First-principles data

| compound | system | method | remark | result |
|---|---|---|---|---|
| As-vacancy defect close to the HfO₂-on-GaAs(001) interface (GaAs termination: Ga) | d = 1.8 Å from interface 1 on the GaAs side, upper GaAs (001) face with cation termination contacting HfO₂, 4×Ga coordination | DFT (r2SCAN) | one site in one model; a metastable level in HSE06; the defect moves or rebonds away from this site; includes a wider rearrangement of the stack; not converged with the cell's size; the same calculation in HSE06 missed its lab check | thermodynamic charge-state transition energy (-2/-3) from the valence band top of GaAs 0.31 eV |
| near-interface As vacancy at Al₂O₃ on As-terminated GaAs(001) | 0.7 Å into the GaAs from interface 1, the upper As-terminated (001) face of GaAs against Al₂O₃, site bonded to 2 Al + 2 Ga | DFT (r2SCAN) | one site in one model; one charge is only metastable; the defect moves or rebonds away from this site; includes a wider rearrangement of the stack; the same calculation in HSE06 missed its lab check | thermodynamic charge-state transition energy (+1/0) from the valence band top of GaAs -0.22 eV |